According to GLLB-SC, Li₄O₄Ti (Cmcm, no. 63) (+1% strain along the [001] axis, no transverse cell relaxation) has a theoretical smallest direct gap of 7.257 eV.